| Compound | Symmetry | Theory | Electronic permittivity in HSE06 |
|---|---|---|---|
| B2Ni5O10Zr | Pnma | HSE06, on the structure from r2SCAN+U | 3.98 |